* SrAgPO<sub>4</sub> in I-4, no. 82: r²SCAN+D3(BJ) lowest zone-center optical phonon frequency (negative if imaginary) 22.29 cm-1, average high-frequency dielectric constant 2.652, n<sub>∞</sub> (orientational average) 1.629, optical birefringence (extraordinary minus ordinary) -0.027
* Co-Ni-Cu-Sn compound CoNiCuSn in Pmmm, no. 47: RPA@PBEsol (remark: doubtful: it includes the strain energy of another functional's geometry) energy relative to the composition-weighted average of Ni<sub>2</sub>CuSn and Co<sub>2</sub>CuSn in their P4/mmm forms 4.170 meV/atom
* lead lanthanum tin oxide PbLa<sub>2</sub>SnO<sub>6</sub> in R3, no. 146: HSE06 (remark: without LO-TO splitting) highest Γ-point phonon frequency 589 cm-1
* francium manganese chloride FrMnCl<sub>3</sub> in P6<sub>3</sub>/mmc, no. 194: HSE06 (remark: not the ground state) net magnetization 1.00 μB/atom
* In<sub>4</sub>Al<sub>2</sub>NP<sub>5</sub> in Pm, no. 6: HSE06 E<sub>form</sub> -0.32 eV/atom
* TiTa<sub>2</sub>CN<sub>2</sub> in P-3m1, no. 164: HSE06 (remark: without LO-TO splitting) highest Γ-point phonon frequency 704 cm-1
* TiF in R-3m, +1% biaxial strain in the (0001) plane: r²SCAN+D3(BJ) (remark: without LO-TO splitting) highest Γ-point phonon frequency 533 cm-1
* KNaZn2As2 in P-3m1: PBEsol (remark: without LO-TO splitting) highest Γ-point phonon frequency 251 cm-1
* Rb2KWS4 in I-42m: HSE06 calculated E<sub>g</sub> 0.00 eV
* AlB<sub>2</sub>N<sub>2</sub>P in I-4m2, no. 119, P = 10 GPa: PET-OMat-S (machine-learned potential) average κ<sub>L</sub> at 300 K 91.06 W/(m·K), phonon thermal conductivity perpendicular to the c-axis at 300 K 97.32 W/(m·K), lattice thermal conductivity κ<sub>L</sub> along c at 300 K 78.55 W/(m·K), isotopically pure lattice thermal conductivity κ<sub>pure</sub> at 300 K, averaged over x, y and z 93.67 W/(m·K)
* francium lithium sulfide FrLi<sub>3</sub>S<sub>2</sub> in P-3m1, no. 164: BLYP+D4+SOC bulk modulus B<sub>0</sub> 8 GPa
* In<sub>3</sub>Al<sub>2</sub>P<sub>3</sub>As<sub>2</sub> in Imm2, no. 44, +2% biaxial strain parallel to (001): PET-MAD-S 1.6 (machine-learned potential) (remark: without LO-TO splitting) highest Γ-point phonon frequency 410 cm-1
* PtFe2 in Fm-3m: LDA electronic density of states near the Fermi level (within about 0.2 eV) 1.241 states/eV per atom, average v<sub>F</sub> 2.252 10⁵ m/s, spin polarisation near the Fermi level -69.73 %, largest on-site spin moment 2.736 Bohr magnetons
* Li3Cl2At in Imm2: MN15-L (remark: doubtful) m<sub>h</sub>* (harmonic average over directions) 0.869 m₀
* Ca-La-Au compound CaLaAu<sub>2</sub> in Fm-3m, no. 225: mBEEF E<sub>form</sub> -0.93 eV/atom
* Sc2Ga2AlN5 in R3m: MACE-MPA-0 (machine-learned potential) V/N 10.2 Å3/atom